Calculated properties

* orthorhombic TbFeSi₂ in Cmcm: GGA-PBE (remark: 4f moments left out) net magnetic moment 0.0 μB per atom
* trigonal CsAsF₆(112̄0) surface in P3m1, atoms: as cut: r2SCAN meta-GGA semilocal ionisation energy 9.79 eV, semilocal electron affinity 2.83 eV